- V$_3$CuY$_4$O$_{16}$ in C222: r2SCAN+U (remark: the magnetic order is undecided) magnetic moment per atom 0.17 Bohr magnetons per atom